Simulation summary

Compound  Symmetry  System  Theory  Remark  Result
Ag2Ga2SeS3  C2  Ti incorporated on the Ga sublattice  the study of a defect (r2SCAN, along one configuration coordinate)  -  defect luminescence FWHM at room temperature 0.29 eV; Huang–Rhys parameter S of the defect center 6.7
Ho2MgTiO6  P21/c  -  DFT-HSE06  4f levels left out  calculated bandgap 5.0 eV